Simulation summary

Crystal	Space group	Case	Functional	Remark	Result	expt.
CaGeO3 perovskite (001)	Pnma	10.5 Å film	r2SCAN meta-GGA	doubtful: it includes the strain energy of another functional's geometry	surface energy 1.3 J/m²	-
Pt2Hf2S3Se5	Cm	-	r2SCAN+D3(BJ)	-	volume 22 Å³ per atom	-
GaIn6As6Sb	P1	neutral native As interstitial (As(i)), 28-atom cell, from the pure elements	r2SCAN meta-GGA	doubtful	formation energy 2.6 eV	-
AlNi2Mo (110)	P4/mmm	7.6 Å film	MS-B86bl	-	work function 4.4 eV	-
GaRh2CaSi	P4/nmm	substitutional Cu impurity at the Ga site (CuGa), 1 in 6	HSE06 hybrid DFT	doubtful: it includes the strain energy of another functional's geometry	substitution energy 1.1 eV	-
SiO2	P6_322	substitutional Mg impurity at the Si site (MgSi), 25% Mg	PBEsol+SOC	-	net spin moment of the cell 1.999 μB; largest spin moment on one atom 0.448 μB; largest orbital moment on one atom, in size 0.007 μB	-
Zn3Ca2Sr	P4/mmm	-	r2SCAN+rVV10	-	volume 25 Å³ per atom	-
Ag2GeS3 (010)	Imm2	11.6 Å film	DFT (PBEsol)	-	density of states within about 0.2 eV of the Fermi level 0.084 states/eV per atom	-
MoSnTe4	P-6m2	neutral Te-on-Sn antisite (TeSn), 24-atom cell, from the pure elements	r2SCAN meta-GGA	doubtful: it includes the strain energy of another functional's geometry	formation energy 0.4 eV	-
Y9Cu2Pd22Au3	P1	far pair	HSE06 hybrid DFT	doubtful: it includes the strain energy of another functional's geometry	interaction energy of the pair (negative for attraction) 0.102 eV	-
InRh2Zr2	P4/mbm	neutral native In interstitial (In(i)), 30-atom cell	HSE06 hybrid DFT	-	density of states within about 0.4 eV of the Fermi level 0.498 states/eV per atom	-
In3Pd2	P-3m1	substitutional Cu impurity at the In site (CuIn) (11-fold site), 1 in 18	DFT (PBEsol)	-	density of states within about 0.4 eV of the Fermi level 0.322 states/eV per atom	-
wurtz-stannite ZnCu2SiS4	-	substitutional Fe impurity at the Zn site (FeZn), 1 in 4	PBEsol+DMFT	-	largest lasting moment of a d shell in the paramagnet 3.820 μB; largest instantaneous moment of a d shell 3.853 μB	-
WTa2B2 (100)	P4/mbm	15.2 Å film	r2SCAN meta-GGA	-	work function 4.3 eV	-
SnCu2Sc2 (101)	P4/mbm	7.8 Å film	HSE12s	-	work function 3.1 eV	-
AlPt6Mg	P4/mmm	-	mBEEF	-	density of states within about 0.4 eV of the Fermi level 0.629 states/eV per atom	-
TiLiCsF6 (11-20)	P312	5.3 Å film	PET-MAD-S 1.6 (machine-learned potential)	-	surface energy 0.2 J/m²	-
SnAl2MgO6	R3	-	r2SCAN meta-GGA	-	formation energy -2.8 eV per atom	-
Rh8LaMg3	Cm	neutral Mg-on-Rh antisite (MgRh) (site 2 of 4), 36-atom cell	r2SCAN meta-GGA	-	density of states within about 0.4 eV of the Fermi level 0.772 states/eV per atom	-
ZrSc2Ba3O9	P-3m1	neutral missing Ba atom (VBa) (site 1 of 2), 30-atom cell, from the pure elements	r2SCAN meta-GGA	-	formation energy 10.3 eV	-
V	Im-3m	(111) surface, 12.0 Å film	DFT (PBEsol)	-	work function 3.9 eV	V (bcc, Im-3m): work function 4.3 eV (photoelectric emission)
AlGa2In4P7	R3m	substitutional Hg impurity at the In site (HgIn) (site 3 of 4), 1 in 12	MGGAC	doubtful	computed widest gap near the Fermi level 1.472 eV	-
BaAuSb	P63/mmc	neutral Sb vacancy, 24-atom cell, from the pure elements	PET-MAD-S 1.6 (machine-learned potential)	-	formation energy 2.7 eV	-
BiSbOS2	Cmme	substitutional As impurity at the S site (AsS) (4-fold site), 1 in 12	r2SCAN+D3(BJ)	doubtful	net spin moment of the cell 0.250 μB; largest spin moment on one atom 0.047 μB	-
Co3Ag2Cu3	Cm	neutral Cu vacancy (next to 3 Ag, 5 Co and 4 Cu), 24-atom cell	DFT (PBEsol)	-	density of states within about 0.4 eV of the Fermi level 1.103 states/eV per atom; spin polarisation near the Fermi level -68.96 %; net spin moment of the cell 15.03 μB; largest spin moment on one atom 1.715 μB	-
LiNbO3-type TiZnO3	R3c	substitutional C impurity at the Zn site (CZn), 1 in 8	N12	-	net spin moment of the cell 2 μB; largest spin moment on one atom 0.380 μB	-
Cu2CoSc3 (010)	Cmmm	20.2 Å film	HSE12s	-	computed band gap 0.0 eV	-
Zr2HfN (11-20)	R-3m	8.0 Å film	DFT-LDA	-	density of states within about 0.2 eV of the Fermi level 1.154 states/eV per atom	-
NbZrPb2O6	R3m	substitutional Ag impurity at the Pb site (AgPb) (site 1 of 2), 1 in 8	PBEsol+DMFT	-	largest lasting moment of a d shell in the paramagnet 0.307 μB; largest instantaneous moment of a d shell 1.434 μB	-
M-type GdTaO4	C2/c	Bi substituting for Gd, 1 in 4	r2SCAN meta-GGA	-	net spin moment of the cell 21 μB; largest spin moment on one atom 6.753 μB	-
Ir2LaB2N	I4/mmm	substitutional Rh impurity at the Ir site (RhIr), 1 in 10	DFT (PBEsol)	-	substitution energy -0.1 eV	-
AlPdZr2	P4/mmm	-	HSE06 hybrid DFT	doubtful	mean Fermi velocity 4.504 10⁵ m/s	-